We ran DFT-HSE06 on the (F<sub>O</sub>–Zr<sub>La</sub>) defect complex in hexagonal lanthanum(III) oxide (minimum-energy configuration at every charge state) (remark: it may have changed its form; not checked against measurements) and found that its change in formation energy at -2% biaxial strain in the (001) plane (charge 0) is 12 meV.